Relaxed structures from a DFT study of a free-standing 0.71 nm thick (0001) film of WC (P-6m2); 5 atomic layers, both faces W-terminated, with 6.8 F atoms/nm² adsorbed in an ordered layer on the top face

They can include metastable forms, forms that only their symmetry keeps from distorting, and reference structures, such as a clean host or a free molecule. Many lattices were held, and may come from another functional.

A film (4 C, 1 F and 6 W atoms), relaxed in PBEsol:
11
Lattice="4.3746 2.5257 0 -1.4582 2.5256 0 0 0 20.7" pbc="T T F"
W -1.453 2.527 7.544
W 1.463 2.527 7.54
C 0.007 3.37 8.885
C 2.923 3.37 8.888
W -1.455 2.527 10.327
W 1.463 2.528 10.317
C 1.451 0.838 11.738
C 2.932 3.377 11.742
W 1.472 2.534 13.068
W 4.365 2.52 13.202
F 0.01 0.005 15.103

A film (4 C, 1 F and 6 W atoms), relaxed in PBEsol:
11
Lattice="4.3746 2.5257 0 -1.4582 2.5256 0 0 0 20.7" pbc="T T F"
W 1.442 2.527 7.543
W 4.358 2.527 7.54
C 1.439 0.842 8.892
C 2.9 3.37 8.886
W 1.443 2.528 10.313
W 4.358 2.527 10.311
C 1.444 0.845 11.761
C 2.897 3.368 11.755
W 1.479 2.549 13.094
W 4.326 2.509 13.092
F 1.435 0.84 14.5

A film (4 C, 1 F and 6 W atoms), relaxed in r2SCAN:
11
Lattice="4.3746 2.5257 0 -1.4582 2.5256 0 0 0 20.7" pbc="T T F"
W 1.442 2.527 7.524
W 4.359 2.528 7.521
C 1.442 0.844 8.886
C 2.902 3.37 8.879
W 1.444 2.528 10.309
W 4.359 2.528 10.308
C 1.44 0.843 11.772
C 2.894 3.366 11.761
W 4.322 2.506 13.107
W 1.483 2.551 13.106
F 1.437 0.841 14.516

A film (4 C, 1 F and 6 W atoms), relaxed in PBEsol:
11
Lattice="4.3746 2.5257 0 -1.4582 2.5256 0 0 0 20.7" pbc="T T F"
W 0.003 0.002 7.506
W 1.459 2.526 7.507
C 1.46 0.843 8.849
C 2.919 3.369 8.852
W 1.457 2.525 10.286
W 4.374 2.526 10.284
C 1.451 0.838 11.701
C 2.915 3.367 11.71
W 0.004 0.002 13.058
W 1.444 2.517 13.064
F 2.982 1.722 14.591

A film (4 C, 1 F and 6 W atoms), relaxed in r2SCAN:
11
Lattice="4.3746 2.5257 0 -1.4582 2.5256 0 0 0 20.7" pbc="T T F"
W 0.002 0.001 7.487
W 1.458 2.526 7.488
C 1.458 0.842 8.84
C 2.917 3.368 8.844
W 1.458 2.526 10.285
W 4.373 2.525 10.283
C 1.452 0.839 11.7
C 2.918 3.369 11.725
W 0.022 0.013 13.074
W 1.426 2.507 13.082
F 2.982 1.722 14.598
